1. Ba3InO (Pm-3m): r2SCAN+rVV10 spectral reflectance R(λ) at 450 nm 38 %, spectral reflectance R(λ) at 550 nm 37 %, spectral reflectance R(λ) at 633 nm 38 %, spectral reflectance R(λ) at 650 nm 39 %
2. HfTiCuAu (P4mm): DFT-r2SCAN spectral reflectance R(λ) at 450 nm 55 %, spectral reflectance R(λ) at 550 nm 57 %, spectral reflectance R(λ) at 633 nm 55 %, spectral reflectance R(λ) at 650 nm 53 %
3. CaNiAl6 (P4/mmm): DFT-r2SCAN spectral reflectance R(λ) at 450 nm 59 %, spectral reflectance R(λ) at 550 nm 57 %, spectral reflectance R(λ) at 633 nm 49 %, spectral reflectance R(λ) at 650 nm 49 %
4. BaPt6B4 (P-3m1, no. 164): DFT-r2SCAN spectral reflectance R(λ) at 450 nm 37 %, spectral reflectance R(λ) at 550 nm 47 %, spectral reflectance R(λ) at 633 nm 49 %, spectral reflectance R(λ) at 650 nm 47 %